Within DD-r²SCANH, Al4Si4C7 (R-3m) is found to have a calculated E_gap of 1.96 eV.

trigonal Co₂NiZnGa₂ (P-3m1, trigonal) was studied in DFT-r2SCAN, where its calculated E_gap equals 0.00 eV.

Within an optimally tuned hybrid with spin-orbit coupling, tetragonal BaAgCuSiSe₄ (I-4, tetragonal) is found to have a calculated E_gap of 2.02 eV.

triclinic K₉SrMo₅TcO₂₄ (P1, triclinic) was studied in an optimally tuned hybrid with spin-orbit coupling, where its calculated E_gap equals 5.87 eV.

monoclinic Tl₂Ti₄O₉ (C2/m, monoclinic) was studied in r²SCAN+rVV10, where its calculated E_gap equals 3.00 eV.

Within DFT-r2SCAN, CoPd5Ge3 (P-62m) is found to have a calculated E_gap of 0.00 eV.

CoSn2O6 (P1) was studied in r²SCAN+U+rVV10, where its calculated E_gap equals 0.30 eV.

CuO2 (C2/c) was studied in r²SCAN+U, where its calculated E_gap equals 0.69 eV.

rhombohedral GeMo₂Te₅ (R3m, rhombohedral) was studied in DFT-HSE06, where its calculated E_gap equals 0.36 eV.

Within r²SCAN+rVV10, tetragonal ZnSn₂SiO₅ (I4mm, tetragonal) is found to have a calculated E_gap of 0.77 eV.

monoclinic LiLa₄ScTiO₁₀ (P2₁, monoclinic) was studied in DFT-HSE06, where its calculated E_gap equals 5.09 eV.

ZrTi2C (I4/mmm) was studied in DFT-r2SCAN, where its calculated E_gap equals 0.00 eV.

Within DD-r²SCANH with spin-orbit coupling, alpha-ZnAl₂S₄ is found to have a calculated E_gap of 3.91 eV. As measured, it has a band gap of 3.42 eV (spinel).

trigonal ZnSb₂Te₄ (P-3m1, trigonal) (start: r²SCAN) was studied in GW (G0W0@r²SCAN), where its calculated E_gap equals 0.69 eV.

Within DFT-HSE06, monoclinic BaSi(PO₄)₂ (C2/m, monoclinic) is found to have a calculated E_gap of 7.48 eV.

Within G0W0 with spin-orbit coupling, orthorhombic Ag₂SnTe₂S (Cmc2₁, orthorhombic) is found to have a calculated E_gap of 0.44 eV.

Within DFT-r2SCAN, orthorhombic Os₃TaO₈ (Immm, orthorhombic) is found to have a calculated E_gap of 0.00 eV.

SrHo2Te4 (P2/m) was studied in DFT-HSE06 (remark: 4f levels left out), where its calculated E_gap equals 1.26 eV.

Within DD-r²SCANH, Sc2Ti2O7 (C2/m) is found to have a calculated E_gap of 6.38 eV.

tetragonal CaCl₂ was studied in DFT-HSE06, where its calculated E_gap equals 6.90 eV. Experiment gives CaCl2 (Pnnm) a band gap of 10.5 eV (single crystal, XPS and quantum yield).

Within DFT-r2SCAN, tetragonal SrLa₄Ni₂N₅ (I4/mmm, tetragonal) is found to have a calculated E_gap of 0.00 eV.

Within DFT-r2SCAN, orthorhombic Ca₇Ni₁₃ (Pmna, orthorhombic) is found to have a calculated E_gap of 0.00 eV.

hexagonal ScPd₂Al (P6₃/mmc, hexagonal) was studied in DFT-r2SCAN, where its calculated E_gap equals 0.00 eV.

Within DFT-r2SCAN, orthorhombic MnCo₂Ir (Cmcm, orthorhombic) is found to have a calculated E_gap of 0.00 eV.

Within DFT-r2SCAN, LaHfNbO5 (P3) is found to have a calculated E_gap of 1.68 eV.

cubic LiZrPtAl (F-43m, cubic) was studied in DFT-r2SCAN, where its calculated E_gap equals 1.49 eV.

Within DFT-PBEsol, Fe3Ge (Pm-3m) is found to have a calculated E_gap of 0.00 eV.

Within r²SCAN+rVV10, trigonal CuMnOSe (P-3m1, trigonal) is found to have a calculated E_gap of 0.00 eV.

Within DFT-r2SCAN, tetragonal K₂Nb₅O₉ (P4/mmm, tetragonal) is found to have a calculated E_gap of 0.00 eV.

Within HSEsol, tetragonal Ba₂ZrS₄ (I4/mmm, tetragonal) is found to have a calculated E_gap of 1.25 eV.

Within DFT-HSE06, rhombohedral Be₁₁CN₆ (R3, rhombohedral) is found to have a calculated E_gap of 4.05 eV.

Within DFT-r2SCAN, Ba2Sb2Te5 (P21/c) is found to have a calculated E_gap of 0.83 eV.